Calculated properties

| Crystal | Space group | System | Functional | Result |
|---|---|---|---|---|
| Mg3HgSe4 | P-43m | +0.8% biaxial strain in the (111) plane | DFT (PBEsol) | lowest optical phonon at the zone centre (negative if imaginary) 39.56 cm⁻¹; mean lattice thermal conductivity at 300 K 3.119 W/(m K); lattice thermal conductivity across the c axis at 300 K 3.105 W/(m K); lattice thermal conductivity along the c axis at 300 K 3.149 W/(m K); mean lattice thermal conductivity at 300 K with a single isotope of each element 3.193 W/(m K) |
| monoclinic SbNS2F6 | C2/m | P = 3 GPa | PBEsol+D3(BJ) | lowest optical phonon at the zone centre (negative if imaginary) 68.25 cm⁻¹ |
| tetragonal YGaN2 | P-4m2 | - | DFT (PBEsol) | lowest optical phonon at the zone centre (negative if imaginary) 161.3 cm⁻¹; mean electronic relative permittivity 7.203; mean lattice thermal conductivity at 300 K 20.37 W/(m K); lattice thermal conductivity across the c axis at 300 K 24.74 W/(m K); lattice thermal conductivity along the c axis at 300 K 11.63 W/(m K); mean lattice thermal conductivity at 300 K with a single isotope of each element 20.57 W/(m K) |
| triclinic ordered GeS0.5Se1.5 | P-1 | - | r2SCAN+rVV10 | lowest optical phonon at the zone centre (negative if imaginary) 82.22 cm⁻¹ |
| rhombohedral Ga2AlIn2As5 | R3m | - | DFT (PBEsol) | lowest optical phonon at the zone centre (negative if imaginary) 34.76 cm⁻¹ |
| cubic TaRu2Al | Fm-3m | fixed TaCo2Al cell | BLYP | lowest optical phonon at the zone centre (negative if imaginary) 200.6 cm⁻¹ |
| tetragonal LaCo2B2 | I4/mmm | biaxial ε∥ = -2%, (001) plane | hybrid DFT (HSE06) | lowest optical phonon at the zone centre (negative if imaginary) 124.0 cm⁻¹ |
| NiSi2P3 | Imm2 | - | DFT (r2SCAN) | lowest optical phonon at the zone centre (negative if imaginary) 142.5 cm⁻¹ |
| cubic Ta3Ni | Pm-3n | - | DFT (PBEsol) | lowest optical phonon at the zone centre (negative if imaginary) 90.81 cm⁻¹ |
| FeNi7 | Fm-3m | - | hybrid DFT (HSE06) | lowest optical phonon at the zone centre (negative if imaginary) 148.7 cm⁻¹ |
| monoclinic Au2CdSiSe3Te | Cm | - | DFT (PBEsol) | lowest optical phonon at the zone centre (negative if imaginary) -35.68 cm⁻¹ |
| Cs2GeCl5Br | I4mm | -0.8% uniaxial strain along [110] | hybrid DFT (HSE06) | lowest optical phonon at the zone centre (negative if imaginary) 39.53 cm⁻¹ |